Computed values

crystal; space group; case; expt.; functional; incompressibility [GPa]
Sn3SSe5; P3m1, No. 156; -; -; PET-OMat-S+D3(BJ) (machine-learned potential); 32
Al3P2As; I-4m2, No. 119; -; -; PBE; 77
Fe2CoPtNi4; Pmmm; -; -; PET-OMat-S (machine-learned potential); 180
Ag-Cu-Al compound Ag3Cu3Al2; Pm, No. 6; -; -; PET-OMat-S (machine-learned potential); 109
W-Ti compound W4Ti; R-3m, No. 166; -; -; PET-OMAD-S (machine-learned potential); 250
CaMgHfGe2 (calcium magnesium hafnium germanide); Cmmm, No. 65; -; -; PBE; 69
ordered In0.5Al0.5P; P-6m2, No. 187; -; -; PBEsol; 74
Ti7PdSi8 (titanium palladium silicide); Pm, No. 6; -; -; MACE-MPA-0 (machine-learned potential); 135
NbAs2; C2/m; started as C2; -; PBEsol; 140
LiScVS4 (lithium scandium vanadium sulfide); P2/m, No. 10; -; -; SevenNet-l3i5 (machine-learned potential); 35
Pt-Al compound PtAl2; Fm-3m, No. 225; in the PtIn2 lattice; -; PBE; 26
Ga4SbAs2P; P-42m, No. 111; -; -; PBE+D3; 61
L12 Ni3Pt; Pm-3m, No. 221; -; -; PBEsol; 236
marcasite-type RuSb2; Pnnm; -; -; r2SCAN+rVV10; 131
K2TaNbO6 (potassium tantalum niobium oxide); Fm-3m, No. 225; -; -; PET-OMAD-S (machine-learned potential); 185
Ru-Pt compound Ru5Pt3; P-6m2, No. 187; -; -; PBEsol; 319
zinc-blende InSb; -; -; bulk modulus = 46.7 GPa (298 K, from single-crystal elastic constants); r2SCAN; 42
PbTaO3; Pm-3m; -; -; MACE-MPA-0 (machine-learned potential); 181
GaAlAsSb; Pmm2; -; -; PBEsol; 60
Ba3ZrSn2O9 (barium zirconium tin oxide); P4/mmm, No. 123; -; -; SevenNet-l3i5 (machine-learned potential); 143
HgCd3S3Se; P3m1, No. 156; -; -; Stillinger-Weber (force field); 59
Nb-Al compound NbAl; Cmmm, No. 65; -; -; PBEsol; 155
Zn4SSe2Te; Amm2; -; -; Stillinger-Weber (force field); 80
SnSi2Ge3; Cc; -; -; GFN1-xTB (tight binding); 75
Bi3SbSe6; R-3m, No. 166; -; -; GFN1-xTB (tight binding); 30
cubic NbC; -; -; bulk modulus = 307 GPa (initial value from lattice parameter compression, shock-based marker pressure scale, high-pressure X-ray diffraction); r2SCAN+rVV10; 315
W-Ag compound W3Ag; P2/m, No. 10; -; -; PET-MAD-S 1.6 (machine-learned potential); 228
Fe-Pd compound FePd; P63/mmc, No. 194; -; -; PBEsol; 195
vacancy-ordered double perovskite PtCs2Cl6; Fm-3m, No. 225; -; -; PET-OMat-S (machine-learned potential); 12
Ga2AlSb3 (gallium aluminum antimonide); P3m1, No. 156; -; -; MACE-MPA-0 (machine-learned potential); 51
cubic CdCsCl3; Pm-3m, No. 221; -; -; PET-OMAD-S (machine-learned potential); 33
Li-Ag-Ga compound LiAgGa2; P2/m, No. 10; -; -; MACE-MPA-0 (machine-learned potential); 49